Simulation summary

[PBE] TlHg₂F₃ (P4/nmm, #129): total magnetic moment per atom = 0.00 μB per atom
[r²SCAN] neptunium trioxide (R-3m, #166): total magnetic moment per atom = 0.00 μB per atom
[PBEsol] LaHgCd (P6₃/mmc, #194): total magnetic moment per atom = 0.00 μB per atom
[r²SCAN] Tm₅Al₂Si (Fmmm, #69) (remark: 4f moments left out): total magnetic moment per atom = 0.00 μB per atom
[r²SCAN] LuNi₂Al (F-43m, #216): total magnetic moment per atom = 0.00 μB per atom
[r2SCAN+rVV10] BaSnS3 (C2221): total magnetic moment per atom = 0.00 μB per atom
[r²SCAN] LaMoC2 (P63/mmc): total magnetic moment per atom = 0.00 μB per atom
[HSEsol] CsAlPoTe (I212121): total magnetic moment per atom = 0.00 μB per atom
[PBE] GdFeO3 (Pnma): total magnetic moment per atom = 0.00 μB per atom [lab value: saturation moment per atom 0.0098 μB (orthoferrite, in a saturating field, weak ferromagnetic moment of canted antiferromagnet)]
[r2SCAN+U] Mg4Co2TiO8 (I4/mmm): total magnetic moment per atom = 0.00 μB per atom
[r²SCAN] ZnVS2 (R-3m): total magnetic moment per atom = 0.00 μB per atom
[r2SCAN+rVV10] Na₄ZnAs₂ (R-3m, #166): total magnetic moment per atom = 0.00 μB per atom
[r2SCAN+rVV10] Sr4Ca5 (P-3m1): total magnetic moment per atom = 0.11 μB per atom
[HSE06] Ba₂PdO₃ (Immm, #71): total magnetic moment per atom = 0.00 μB per atom
[r²SCAN] La₂CoCrO₆ (Fm-3m, #225): total magnetic moment per atom = 0.00 μB per atom
[r²SCAN] VReAs2 (P21/m): total magnetic moment per atom = 0.00 μB per atom
[PBE] GdMgAu (P-62m, #189): total magnetic moment per atom = 0.00 μB per atom
[r2SCANh] Ca3(PO4)2 (R-3m): total magnetic moment per atom = 0.00 μB per atom
[r²SCAN] GdMg₆Pt₃ (P6₃/m, #176): total magnetic moment per atom = 0.00 μB per atom
[r2SCAN+U] Zn2Fe3O8 (R-3m): total magnetic moment per atom = 0.92 μB per atom
[PBE] LaCrN₂ (P4/nmm, #129): total magnetic moment per atom = 0.00 μB per atom
[r2SCAN+rVV10] CsAgAu₂S₂ (C2/m, #12): total magnetic moment per atom = 0.00 μB per atom
[r2SCAN+rVV10] Li₂InAlS₄ (Pc, #7): total magnetic moment per atom = 0.00 μB per atom
[PBE] Ta₂Os₅SiB (Pmc2₁, #26): total magnetic moment per atom = 0.00 μB per atom